Calculated properties

rev-vdW-DF2 gives Si absorbed interstitially just beneath the RuAl(110) surface with Al/Ru termination (1.3 Si atoms/nm², most stable site 2.15 to 4.3 Å deep) (remark: metastable, as a structure with a displaced host atom lies over 1 eV lower) a lowest of three vibrational eigenfrequencies with only the Si atom free to move of 252 cm-1, a vibrational wavenumber of Si in the frozen host (intermediate mode of three) of 416 cm-1 and a wavenumber ν̃ of the highest of three localised silicon vibrations in a static lattice of 552 cm-1.

rev-vdW-DF2 gives Si_ad on the (10-11) face of Ru (1.5 Si atoms/nm², most stable site) a lowest of three vibrational eigenfrequencies with only the Si atom free to move of 262 cm-1, a vibrational wavenumber of Si in the frozen host (intermediate mode of three) of 272 cm-1 and a wavenumber ν̃ of the highest of three localised silicon vibrations in a static lattice of 292 cm-1.